When a random distribution of titanium vacancies in orthorhombic TiSi₂ (space group Cmcm, No. 63) (Ti-site fraction 9%, overall site fraction 3.0/100) is calculated with DFT-PBEsol, the typical Ti–Ti nearest-neighbor distance is 3.23 Å, the typical separation of Ti from its nearest Si neighbour is 2.55 Å and the typical Si–Si nearest-neighbor distance is 2.43 Å.